| crystal | space group | functional | mean interband ε2 from 800 to 2500 nm |
|---|---|---|---|
| NiRh5Pt4 | P4/mmm | DFT-r2SCAN | 80 |
| La2Rh4SnP3 | P-4m2 | DFT-r2SCAN | 28 |
| ZrIr3Si2 | C2/m | DFT-r2SCAN | 27 |
| Sc5Sb4S | I4/mmm | DFT-r2SCAN | 13 |
| VMoAl | Cmcm | DFT-r2SCAN | 39 |
| Pd7GaAs2 | I4/mmm | DFT-r2SCAN | 39 |
| Zr2Pd5Pt5 | C2/m | DFT-r2SCAN | 46 |
| PdSnAs2 | C2/m | DFT-r2SCAN | 28 |
| ScZnGe2 | I4/mmm | DFT-r2SCAN | 44 |
| Pt9Sn2Bi | P4/mmm | DFT-r2SCAN | 20 |
| Ti3Nb2Ge3 | P63/mcm | DFT-r2SCAN | 36 |
| Ag3Bi3InSe8 | R-3m | r2SCAN+rVV10 | 4.0 |